Simulation summary

Q: What does optB86b-vdW give for a bilayer of MoSSe (S-Mo-Se from the bottom) on MoSe2 in AbA CbC stacking (sites lettered from the bottom, anions in capitals, strained to a common lattice) (remark: not checked against measurements; sensitive to the choice of valence shells)?
A: The E − E(AbA BaB) is 15.36 meV per unit cell and the spacing of the atomic planes bounding the van der Waals gap is 3.143 Å.

Q: What does optB88-vdW//rev-vdW-DF2 give for hexagonal RuB (ruthenium monoboride) [P-6m2] (remark: not checked against measurements)?
A: The formation enthalpy at 298 K including harmonic vibrational contributions is -0.303 eV per atom.

Q: What does r2SCAN+rVV10 give for a surface Rh atom (bonded to 2 H and 9 Rh; 0.1 Å above the adsorbate-free surface's top heavy atom; one of 2 alike) beside reacted Si2H6 (split into H2Si2 (on Rh) and 4 × H (on Rh)) on pristine Rh(111) (adsorbed at an areal density of 1.01/nm²) (remark: other products may be lower)?
A: The internuclear distance of the rhodium-hydrogen bond is 1.86 Å, the Rh-Rh bond length (min) is 2.64 Å and the maximum bond distance r_max(Rh–Rh) is 2.73 Å.

Q: What does HSE06 on r2SCAN geometries give for a Ga atom (bonded to 4 O at 1.79 to 1.94 Å) in a-InGaZnO (In:Ga:Zn = 1:1:2) (sample 6, generated by quenching, no defect introduced) (remark: such values missed their lab check; a learned potential made the glass; the sign means little, as η is near 1)?
A: The nuclear quadrupole coupling constant C_Q of ⁷¹Ga is -14.6 MHz.

Task: estimate the PBEsol result for wurtzite Al0.75Sc0.25N with Mg on 8.33% of the cation sites and Ti on 8.33% of the cation sites (stress-free, one quasi-random Al28Sc12Ti4Mg4N48 cell).
Answer: low-frequency dielectric constant for E ⊥ c, clamped cell 10.36 and κ_33 (static, fixed strain) 15.09

Task: estimate the optB88-vdW//rev-vdW-DF2 result for the dissociation step *AlH(CH2CHCH2) → *AlH + *CH2CHCH2 on the (110) facet of CoAl terminated by both Al and Co (remark: this method puts whole depositions too far uphill).
Answer: ΔE of reaction with adsorbates at infinite separation -0.20 eV

Q: What does r2SCAN+rVV10 give for monoclinic (P21/c) ZrO2 with uncompensated vacancies on 4.69% of the O sites (stress-free, Zr32O61 cell)?
A: The density is 5.803 g/cc and the effective polar phonon wavenumber is 356 1/cm.

Task: estimate the r2SCAN+rVV10//rev-vdW-DF2 result for the reaction SiI2OCH(CH2N(CH3)2)(CH3)* → dmap* + SiI2* on Ni/Si-terminated NiSi(111) (dmap: 1-dimethylamino-2-propoxide) (remark: not checked against measurements; the surface itself rearranges; a bond is so stretched that an adsorbate may be little more than its pieces).
Answer: ΔE of reaction with adsorbates at infinite separation -0.65 eV

Task: estimate the r²SCAN result for an O atom (bonded to 4 Zn; 3.52 Å from the defect) at interstitial H (charge +1; as a hydroxyl; nearest metals Zn at 2.3 Å, Zn at 2.4 Å, Zn at 2.4 Å, Zn at 2.6 Å and Zn at 2.6 Å) in amorphous In-Zn oxide (In:Zn = 1:3) (remark: such values missed their lab check; a learned potential made the glass; the sign means little, as η is near 1).
Answer: ¹⁷O quadrupolar coupling constant C_Q -1.51 MHz and electric field gradient asymmetry parameter 0.91

Q: What does r2SCAN+rVV10 give for Ge-doped non-polar orthorhombic Hf0.5Zr0.5O2 (Pbcn), Ge on 3.12% of cation sites, 1.56% of O sites vacant and uncompensated (no applied stress, one SQS realization with cell contents Zr16Hf15GeO63)?
A: The average QTAIM atomic charge of Ge is 1.39 e, the average QTAIM atomic charge of Hf is 2.73 e, the average QTAIM atomic charge of Zr is 2.70 e and the average QTAIM atomic charge of O is -1.36 e.

Q: What does r²SCAN give for silicon-on-yttrium-site plus yttrium monovacancy pair in orthorhombic YSi (yttrium monosilicide) [Cmcm] (remark: this method missed its lab check on diffusion in compounds)?
A: The effective defect formation energy in the stoichiometric compound at 300 °C is 4.55 eV.

Task: estimate the rev-vdW-DF2//r2SCAN+rVV10 result for the reaction BH3(g) → BH2* + H* (dissociative adsorption) at two neighbouring rebonded atoms at a step's foot (bare Si and bare Si) on clean stepped Si(001)-2×1 with rebonded SB steps (surface supercell of 4.73 nm²) (remark: not checked against measurements; other bonds change too; the steps were kept buckled, though a level form with spins is lower in some methods).
Answer: binding energy before reaction (negative if bound) -1.46 eV

Task: estimate the HSE06 on r2SCAN geometries result for an In atom (neighbours O at 2.07, 2.07, 2.16, 2.19 and 2.37 Å; nearest metal In at 3.32 Å; 2.62 Å from the defect) at an O vacancy (charge +1; the missing O was bonded to 4 In; nearest metals In at 2.1 Å, In at 2.2 Å, In at 2.6 Å, In at 2.6 Å and In at 3.7 Å) in a-InGaZnO (In:Ga:Zn = 3:1:1) (remark: a learned potential made the glass; the structure isn't a minimum in HSE06; it may ionize in a larger cell; this form is never the stable one in HSE06).
Answer: s-projected atomic spin population (PAW sphere) 0.005 electrons, p contribution to the atom's net spin in its projector augmented-wave (PAW) sphere 0.001 electrons and net spin of d character in the atom's projector augmented-wave sphere 0.001 electrons

Q: What does HSE06 ΔSCF give for a Ge atom (bonded to 4 Ge at 2.44 to 2.47 Å; 8.0 Å into the Ge from the interface) in a stack of SiO2/Ge(001) stack (remark: atoms' shifts narrowly missed their lab check; one small model of the interface)?
A: The germanium 2p binding energy minus its average over the interior of the Ge layer is 0.00 eV.

Task: estimate the HSE06 (partly with r2SCAN force constants) + T-matrix result for Ti at a substitutional site (Ti_C) in cubic C (carbon) [Fd-3m] (uncharged) (remark: not checked against measurements; from a small supercell, whose images affect the defect strongly).
Answer: frequency of resonant phonon scattering 7.5 THz

Q: What does r2SCAN+rVV10 give for an inhibitor layer of N,N-dimethylaniline (bound by PhNMe2 → C8H10N* + ½ H2) on pristine TiN(100) (1.78 nm² supercell, coverage of 0.6 molecules/nm²) (remark: its electronic state is in doubt)?
A: The mean interatomic distance of the N-Ti bonds to the surface is 2.41 Å, the mean interatomic distance of the C-Ti bonds to the surface is 2.22 Å, the mean net Bader charge of the largest adsorbed fragment per molecule is -0.65 e and the Δμ_z of the cell relative to the uninhibited surface, with z along the outward normal and positive meaning positive end outward is -0.09 e Å.